Computed values

According to binary-encounter-Bethe (BEB) theory on Hartree-Fock orbitals with an ωB97M-V threshold, gaseous ZnMe(NSi2H6) (name: (disilylamido)(methyl)zinc) (remark: not checked against measurements) has a peak total electron-impact ionization cross section of 15.4 Å² and an electron energy at the peak of the ionization cross section of 72 eV. At the binary-encounter-Bethe (BEB) theory on Hartree-Fock orbitals with an ωB97M-V threshold level, gaseous TeOBr2 (name: dibromooxotellurium) (remark: not checked against measurements) shows a peak total electron-impact ionization cross section of 12.7 Å² and an electron energy at the peak of the ionization cross section of 69 eV. According to binary-encounter-Bethe (BEB) theory on Hartree-Fock orbitals with an ωB97M-V threshold, gaseous SiF3(OiPr) (name: trifluoro(isopropoxy)silane) (remark: not checked against measurements) has a peak total electron-impact ionization cross section of 13.2 Å² and an electron energy at the peak of the ionization cross section of 96 eV. At the binary-encounter-Bethe (BEB) theory on Hartree-Fock orbitals with an ωB97M-V threshold level, gaseous NbOF3 (name: trifluorooxoniobium) (remark: not checked against measurements; Hartree-Fock's electronic state may differ from DFT's) shows a peak total electron-impact ionization cross section of 7.40 Å² and an electron energy at the peak of the ionization cross section of 116 eV. According to binary-encounter-Bethe (BEB) theory on Hartree-Fock orbitals with an ωB97M-V threshold, gaseous ZnMe2(OMe2) (name: (dimethyl ether)dimethylzinc) (remark: not checked against measurements) has a peak total electron-impact ionization cross section of 16.2 Å² and an electron energy at the peak of the ionization cross section of 80 eV. At the binary-encounter-Bethe (BEB) theory on Hartree-Fock orbitals with an ωB97M-V threshold level, gaseous CF2ClI (name: chlorodifluoroiodomethane) (remark: not checked against measurements) shows a peak total electron-impact ionization cross section of 10.6 Å² and an electron energy at the peak of the ionization cross section of 78 eV. At the binary-encounter-Bethe (BEB) theory on Hartree-Fock orbitals with an ωB97M-V threshold level, gaseous CI2 (name: diiodomethylene) (remark: not checked against measurements) shows a peak total electron-impact ionization cross section of 12.2 Å² and an electron energy at the peak of the ionization cross section of 56 eV. At the binary-encounter-Bethe (BEB) theory on Hartree-Fock orbitals with an ωB97M-V threshold level, gaseous GeH3(NCO) (name: (isocyanato)germane) (remark: not checked against measurements) shows a peak total electron-impact ionization cross section of 8.14 Å² and an electron energy at the peak of the ionization cross section of 80 eV. At the binary-encounter-Bethe (BEB) theory on Hartree-Fock orbitals with an ωB97M-V threshold level, gaseous NiCp (name: (cyclopentadienyl)nickel) (remark: not checked against measurements; Hartree-Fock's electronic state may differ from DFT's) shows a peak total electron-impact ionization cross section of 14.3 Å² and an electron energy at the peak of the ionization cross section of 81 eV. At the binary-encounter-Bethe (BEB) theory on Hartree-Fock orbitals with an ωB97M-V threshold level, gaseous W(CO)4(N2) (name: tetracarbonyl(dinitrogen)tungsten) (remark: not checked against measurements; its ionization threshold is unsure; Hartree-Fock's electronic state may differ from DFT's) shows a peak total electron-impact ionization cross section of 18.6 Å² and an electron energy at the peak of the ionization cross section of 86 eV. According to binary-encounter-Bethe (BEB) theory on Hartree-Fock orbitals with an ωB97M-V threshold, gaseous B(OH)2 (name: dihydroxoboron) (remark: not checked against measurements) has a peak total electron-impact ionization cross section of 5.18 Å² and an electron energy at the peak of the ionization cross section of 90 eV. At the binary-encounter-Bethe (BEB) theory on Hartree-Fock orbitals with an ωB97M-V threshold level, gaseous SnCl(NMe2)2 (name: chlorobis(dimethylamido)tin) (remark: not checked against measurements; its ionization threshold is unsure) shows a peak total electron-impact ionization cross section of 22.1 Å² and an electron energy at the peak of the ionization cross section of 72 eV. At the binary-encounter-Bethe (BEB) theory on Hartree-Fock orbitals with an ωB97M-V threshold level, gaseous GeCl2(py) (name: dichloro(pyridine)germanium) (remark: not checked against measurements) shows a peak total electron-impact ionization cross section of 21.3 Å² and an electron energy at the peak of the ionization cross section of 70 eV. At the binary-encounter-Bethe (BEB) theory on Hartree-Fock orbitals with an ωB97M-V threshold level, gaseous Zn(MeCp)2 (name: bis(methylcyclopentadienyl)zinc) (remark: not checked against measurements) shows a peak total electron-impact ionization cross section of 29.7 Å² and an electron energy at the peak of the ionization cross section of 74 eV. According to binary-encounter-Bethe (BEB) theory on Hartree-Fock orbitals with an ωB97M-V threshold, gaseous ZrCl(OMe) (name: chloro(methoxo)zirconium) (remark: not checked against measurements; its ionization threshold is unsure; Hartree-Fock's electronic state may differ from DFT's; a ground state's spin is unsure) has a peak total electron-impact ionization cross section of 12.4 Å² and an electron energy at the peak of the ionization cross section of 71 eV. At the binary-encounter-Bethe (BEB) theory on Hartree-Fock orbitals with an ωB97M-V threshold level, gaseous Cr(PF3)3 (name: tris(trifluorophosphine)chromium) (remark: not checked against measurements; Hartree-Fock's electronic state may differ from DFT's; a ground state's spin is unsure) shows a peak total electron-impact ionization cross section of 18.1 Å² and an electron energy at the peak of the ionization cross section of 112 eV. According to binary-encounter-Bethe (BEB) theory on Hartree-Fock orbitals with an ωB97M-V threshold, gaseous InMe2(OH) (name: hydroxodimethylindium) (remark: not checked against measurements) has a peak total electron-impact ionization cross section of 11.6 Å² and an electron energy at the peak of the ionization cross section of 81 eV. At the binary-encounter-Bethe (BEB) theory on Hartree-Fock orbitals with an ωB97M-V threshold level, gaseous GaH2(NMe2) (name: (dimethylamido)dihydridogallium) (remark: not checked against measurements) shows a peak total electron-impact ionization cross section of 11.5 Å² and an electron energy at the peak of the ionization cross section of 74 eV. At the binary-encounter-Bethe (BEB) theory on Hartree-Fock orbitals with an ωB97M-V threshold level, gaseous SrI2 (name: strontium diiodide) (remark: not checked against measurements) shows a peak total electron-impact ionization cross section of 15.8 Å² and an electron energy at the peak of the ionization cross section of 46 eV. According to binary-encounter-Bethe (BEB) theory on Hartree-Fock orbitals with an ωB97M-V threshold, gaseous Ge(OH)(Me-amd) (name: (N,N'-dimethylacetamidinato)(hydroxo)germanium) (remark: not checked against measurements) has a peak total electron-impact ionization cross section of 18.7 Å² and an electron energy at the peak of the ionization cross section of 76 eV. At the binary-encounter-Bethe (BEB) theory on Hartree-Fock orbitals with an ωB97M-V threshold level, gaseous MoOCl(NH2) (name: amidochlorooxomolybdenum) (remark: not checked against measurements; Hartree-Fock's electronic state may differ from DFT's; a ground state's spin is unsure) shows a peak total electron-impact ionization cross section of 10.9 Å² and an electron energy at the peak of the ionization cross section of 80 eV. According to binary-encounter-Bethe (BEB) theory on Hartree-Fock orbitals with an ωB97M-V threshold, gaseous SOCl2 (name: thionyl chloride) (remark: not checked against measurements) has a peak total electron-impact ionization cross section of 9.73 Å² and an electron energy at the peak of the ionization cross section of 80 eV. At the binary-encounter-Bethe (BEB) theory on Hartree-Fock orbitals with an ωB97M-V threshold level, gaseous InHFCl (name: chlorofluorohydridoindium) (remark: not checked against measurements) shows a peak total electron-impact ionization cross section of 7.87 Å² and an electron energy at the peak of the ionization cross section of 86 eV. According to binary-encounter-Bethe (BEB) theory on Hartree-Fock orbitals with an ωB97M-V threshold, gaseous SrF (name: strontium monofluoride) (remark: not checked against measurements) has a peak total electron-impact ionization cross section of 5.87 Å² and an electron energy at the peak of the ionization cross section of 37 eV. At the binary-encounter-Bethe (BEB) theory on Hartree-Fock orbitals with an ωB97M-V threshold level, gaseous BH2F (name: fluoroborane) (remark: not checked against measurements) shows a peak total electron-impact ionization cross section of 3.35 Å² and an electron energy at the peak of the ionization cross section of 92 eV. At the binary-encounter-Bethe (BEB) theory on Hartree-Fock orbitals with an ωB97M-V threshold level, gaseous Nb(NH2)2 (name: diamidoniobium) (remark: not checked against measurements; Hartree-Fock's electronic state may differ from DFT's) shows a peak total electron-impact ionization cross section of 11.0 Å² and an electron energy at the peak of the ionization cross section of 69 eV. According to binary-encounter-Bethe (BEB) theory on Hartree-Fock orbitals with an ωB97M-V threshold, gaseous AlMe2(PH3) (name: dimethyl(phosphine)aluminium) (remark: not checked against measurements) has a peak total electron-impact ionization cross section of 14.9 Å² and an electron energy at the peak of the ionization cross section of 60 eV. At the binary-encounter-Bethe (BEB) theory on Hartree-Fock orbitals with an ωB97M-V threshold level, gaseous RuH(PF3)3 (name: hydridotris(trifluorophosphine)ruthenium) (remark: not checked against measurements; Hartree-Fock's electronic state may differ from DFT's) shows a peak total electron-impact ionization cross section of 19.5 Å² and an electron energy at the peak of the ionization cross section of 108 eV. At the binary-encounter-Bethe (BEB) theory on Hartree-Fock orbitals with an ωB97M-V threshold level, gaseous ICN (name: cyanogen iodide) (remark: not checked against measurements) shows a peak total electron-impact ionization cross section of 7.55 Å² and an electron energy at the peak of the ionization cross section of 68 eV. According to binary-encounter-Bethe (BEB) theory on Hartree-Fock orbitals with an ωB97M-V threshold, gaseous [InCl3]2 (name: indium trichloride dimer) (remark: not checked against measurements) has a peak total electron-impact ionization cross section of 23.7 Å² and an electron energy at the peak of the ionization cross section of 76 eV. According to binary-encounter-Bethe (BEB) theory on Hartree-Fock orbitals with an ωB97M-V threshold, gaseous GaH(NMe2)2 (name: bis(dimethylamido)hydridogallium) (remark: not checked against measurements) has a peak total electron-impact ionization cross section of 18.7 Å² and an electron energy at the peak of the ionization cross section of 76 eV. According to binary-encounter-Bethe (BEB) theory on Hartree-Fock orbitals with an ωB97M-V threshold, gaseous WF2Cl4 (name: tetrachlorodifluorotungsten) (remark: not checked against measurements; Hartree-Fock's electronic state may differ from DFT's) has a peak total electron-impact ionization cross section of 16.3 Å² and an electron energy at the peak of the ionization cross section of 83 eV.